DFT results

According to r²SCAN+rVV10, polar Pca2₁ ZrO<sub>2</sub> containing Y on 6.25% of cation sites together with compensating O-site vacancies on 1.56% of O sites (ε<sub>xx</sub> = ε<sub>yy</sub> = +1% referred to the polar phase's (001) plane, this phase's own lowest-energy orientation, one SQS realization, Zr<sub>30</sub>Y<sub>2</sub>O<sub>63</sub>) has an effective coordination of Y atoms of 6.4, a mean interatomic distance from Y to its bonded neighbors of 2.265 Å, an effective coordination of Zr atoms of 6.6, a mean interatomic distance from Zr to its bonded neighbors of 2.147 Å, an effective coordination of O atoms of 3.4 and a mean interatomic distance from O to its bonded neighbors of 2.151 Å.

According to r²SCAN+rVV10, Y- and Ta-codoped o-ZrO<sub>2</sub> (Pca2₁), Y at 6.25% and Ta at 6.25% of the cation sublattice (0 GPa, Zr<sub>28</sub>Y<sub>2</sub>Ta<sub>2</sub>O<sub>64</sub> quasirandom supercell, single configuration) has an effective coordination of Y atoms of 6.8, a mean interatomic distance from Y to its bonded neighbors of 2.262 Å, an effective coordination of Zr atoms of 6.7, a mean interatomic distance from Zr to its bonded neighbors of 2.146 Å, an effective coordination of Ta atoms of 6.5 and a mean interatomic distance from Ta to its bonded neighbors of 2.045 Å.

At the r²SCAN+rVV10 level, Y-doped antipolar orthorhombic Pbca Hf<sub>0.5</sub>Zr<sub>0.5</sub>O<sub>2</sub> with 6.25% Y on the cation sites and 1.56% charge-compensating O vacancies on the O sites (ε<sub>xx</sub> = ε<sub>yy</sub> = +1% referred to the polar phase's (001) plane, this phase's own lowest-energy orientation, one SQS realization, Hf<sub>15</sub>Zr<sub>15</sub>Y<sub>2</sub>O<sub>63</sub>) shows an effective coordination of Y atoms of 6.4, a mean interatomic distance from Y to its bonded neighbors of 2.262 Å, an effective coordination of Hf atoms of 6.8, a mean interatomic distance from Hf to its bonded neighbors of 2.138 Å, an effective coordination of Zr atoms of 6.7 and a mean interatomic distance from Zr to its bonded neighbors of 2.151 Å.

According to r²SCAN+rVV10, monoclinic (P21/c) HfO2 with Y on 6.25% of the cation sites and compensating vacancies on 1.56% of the O sites (clamped to the polar phase's (001) plane at +2% biaxial strain, in its own lowest orientation, one quasi-random Hf30Y2O63 cell) has an effective coordination of Y atoms of 6.3, a mean interatomic distance from Y to its bonded neighbors of 2.232 Å, an effective coordination of Hf atoms of 6.6, a mean interatomic distance from Hf to its bonded neighbors of 2.123 Å, an effective coordination of O atoms of 3.4 and a mean interatomic distance from O to its bonded neighbors of 2.129 Å.

According to r²SCAN+rVV10, antipolar orthorhombic (Pbca) ZrO2 with Y on 12.5% of the cation sites and compensating vacancies on 3.12% of the O sites, with the dopants filling adjacent cation planes in turn, normal to the polar phase's a axis (Zr<sub>28</sub>Y<sub>4</sub>O<sub>62</sub> periodic cell, no epitaxial constraint, relaxed lattice) has an effective coordination of Y atoms of 6.4, a mean interatomic distance from Y to its bonded neighbors of 2.272 Å, an effective coordination of Zr atoms of 6.6, a mean interatomic distance from Zr to its bonded neighbors of 2.143 Å, an effective coordination of O atoms of 3.4 and a mean interatomic distance from O to its bonded neighbors of 2.152 Å.

According to r²SCAN+rVV10, the tetragonal polymorph of ZrO<sub>2</sub> (P42/nmc) with 12.5% of its cation sites taken by Y and 6.25% by Mo (0 GPa, Zr<sub>26</sub>Y<sub>4</sub>Mo<sub>2</sub>O<sub>64</sub> quasirandom supercell, single configuration) has an effective coordination of Y atoms of 7.6, a mean interatomic distance from Y to its bonded neighbors of 2.305 Å, an effective coordination of Zr atoms of 6.7, a mean interatomic distance from Zr to its bonded neighbors of 2.158 Å, an effective coordination of Mo atoms of 4.2 and a mean interatomic distance from Mo to its bonded neighbors of 1.812 Å.

According to r²SCAN+rVV10, P21/c monoclinic ZrO<sub>2</sub> with 3.12% Y and 3.12% Ga cation-site substitution and 1.56% compensating O-site vacancies (0 GPa, Zr<sub>30</sub>YGaO<sub>63</sub> quasirandom supercell, single configuration) has an effective coordination of Y atoms of 6.8, a mean interatomic distance from Y to its bonded neighbors of 2.256 Å, an effective coordination of Zr atoms of 6.6, a mean interatomic distance from Zr to its bonded neighbors of 2.138 Å, an effective coordination of Ga atoms of 4.5 and a mean interatomic distance from Ga to its bonded neighbors of 1.954 Å.

At the r²SCAN+rVV10 level, polar Pca2₁ Hf<sub>0.5</sub>Zr<sub>0.5</sub>O<sub>2</sub> containing Y on 12.5% of cation sites together with compensating O-site vacancies on 3.12% of O sites ((001) layer biaxially strained by 0%, one Hf<sub>14</sub>Zr<sub>14</sub>Y<sub>4</sub>O<sub>62</sub> quasirandom cell, no configurational averaging) shows an effective coordination of Y atoms of 6.8, a mean interatomic distance from Y to its bonded neighbors of 2.287 Å, an effective coordination of Hf atoms of 6.5, a mean interatomic distance from Hf to its bonded neighbors of 2.121 Å, an effective coordination of Zr atoms of 6.6 and a mean interatomic distance from Zr to its bonded neighbors of 2.143 Å.

According to r²SCAN+rVV10, Y- and Ta-codoped o-ZrO<sub>2</sub> (Pca2₁), Y at 12.5% and Ta at 12.5% of the cation sublattice (0 GPa, Zr<sub>24</sub>Y<sub>4</sub>Ta<sub>4</sub>O<sub>64</sub> quasirandom supercell, single configuration) has an effective coordination of Y atoms of 6.7, a mean interatomic distance from Y to its bonded neighbors of 2.260 Å, an effective coordination of Zr atoms of 6.7, a mean interatomic distance from Zr to its bonded neighbors of 2.147 Å, an effective coordination of Ta atoms of 6.4 and a mean interatomic distance from Ta to its bonded neighbors of 2.037 Å.

According to r²SCAN+rVV10, perovskite SrTiO3 with 3 Y for Sr and 3 Al for Ti in 8 formula units (one quasi-random cell, stress-free, space group P1) (remark: not checked against measurements) has an Y-site ECoN of 8.3, a max. Y displacement from ideal site of 0.29 Å, a ⟨Ti–X⟩ bond length of 1.947 Å, a shortest bond distance involving titanium of 1.874 Å, a Ti-site ECoN of 5.9 and a max. Ti displacement from ideal site of 0.06 Å.

According to r²SCAN+rVV10, m-phase HfO<sub>2</sub> (P21/c) containing yttrium at 6.25% and niobium at 6.25% of all cations (ε<sub>xx</sub> = ε<sub>yy</sub> = 0% referred to the polar phase's (001) plane, this phase's own lowest-energy orientation, one SQS realization, Hf<sub>28</sub>Y<sub>2</sub>Nb<sub>2</sub>O<sub>64</sub>) has an effective coordination of Y atoms of 6.7, a mean interatomic distance from Y to its bonded neighbors of 2.244 Å, an effective coordination of Hf atoms of 6.7, a mean interatomic distance from Hf to its bonded neighbors of 2.126 Å, an effective coordination of Nb atoms of 6.5 and a mean interatomic distance from Nb to its bonded neighbors of 2.042 Å.